| formula | case | method | remark | result |
|---|---|---|---|---|
| aqueous-phase reaction [Hf(OH)$_2$(H$_2$O)$_6$]²⁺ + C$_6$H$_8$O$_7$ → [Hf(C$_6$H$_6$O$_7$)(H$_2$O)$_5$]²⁺ + 3 H$_2$O | ligand, in any protonation state: citrate | r²SCAN-D4/SMD//B3LYP-D4 with 12 explicit outer waters | not checked against measurements, and ωB97M-V/SMD's mean absolute error on binding constants is 1.8 log units | logarithmic equilibrium constant log K at 25 °C 10.2 |
| Si | O–C complex (O$_\text{i}$–C$_\text{Si}$), charge 0, Cs symmetry, local vibrational mode: the 3rd highest of 5 | HSE06 at r²SCAN's lattice | - | vibrational wavenumber in the harmonic approximation using a cell with 64 sites and a single k point 628 cm-1 |
| an isolated pair of neutral Cu and La atoms | lowest electronic state found, head-on collision, by centre-of-mass energy | scalar-relativistic PBE0 | not checked against measurements | classical turning point at 1000 eV 0.641 angstrom; classical turning point at 3000 eV 0.459 angstrom |
| amorphous SiO2 with 4.1 OH per nm² | reaction [CHO2]* + MoCl5 → Cl* + [CHO2]MoCl4 at a full inhibitor layer of HCOOH (bound by HCOOH + OH* → CHO2* + H2O; 4.1 per nm²), 1.45 nm² cell, gas at 10 Pa | transition-state theory on r²SCAN+rVV10 | not checked against measurements; an unconfirmed saddle; one patch of a glass that a learned potential made; the slab has a lower form; with estimated vibrations | log10(r$_{net}$ / s⁻¹) per site at 250 °C, competing reactions neglected -3.6; log10(r$_{net}$ / s⁻¹) per site at 400 °C, competing reactions neglected -3.0; log10(r$_{net}$ / s⁻¹) per site at 550 °C, competing reactions neglected -2.5 |